formula & system & method & Si-Ge Wiberg bond order (bond to the leaving group) & intrinsic atomic orbital charge on the central Si [e] & intrinsic atomic orbital charge on the leaving Ge [e] \\
\hline
the second transition state in the aqueous cleavage of the Si-Ge bond of SiH2(OH)-GeH3 (a cluster model of SiGe) by HF2⁻ & 3 further explicit waters, etchant at 1 mol/L, associative path; at this point: Si-Ge breaks & ωB97M-V/SMD//B3LYP-D4 & 0.28 & 1.34 & -0.30 \\
second transition state for cleavage of the Si–Ge bond in the SiGe cluster model SiH$_{2}$(OH)-Ge(GeH$_{3}$)$_{3}$ by OH⁻ in water & 3 further explicit waters, etchant at 1 mol/L, associative path; at this point: Si-Ge breaks & ωB97M-V/SMD//B3LYP-D4 & 0.66 & 1.09 & -0.27 \\